DFT results

Crystal	Space group	Functional	Result
C22H24O8	P-1	r2SCAN+rVV10 shifted to the HSE06 gap	zero-frequency electronic refractive index 1.73; high-frequency relative permittivity 2.98; index of refraction at 589 nm 1.77; double refraction at long wavelengths 0.286; Δn at 589 nm 0.328; Vd 25
PuBe2KCl8	R-3	r2SCAN+rVV10 shifted to the HSE06 gap	zero-frequency electronic refractive index 1.68; high-frequency relative permittivity 2.83; index of refraction at 589 nm 1.70; double refraction at long wavelengths 0.015; Δn at 589 nm 0.016; Vd 54
C14H13N3O3	Cc	r2SCAN+rVV10 shifted to the HSE06 gap	zero-frequency electronic refractive index 1.92; high-frequency relative permittivity 3.68; index of refraction at 589 nm 2.11; double refraction at long wavelengths 0.590; Δn at 589 nm 0.874; direct absorption onset at α = 1 μm⁻¹ 2.67 eV
C8H10ClNO3	P-1	r2SCAN+rVV10 shifted to the HSE06 gap	zero-frequency electronic refractive index 1.79; high-frequency relative permittivity 3.22; index of refraction at 589 nm 1.86; double refraction at long wavelengths 0.509; Δn at 589 nm 0.613; Vd 14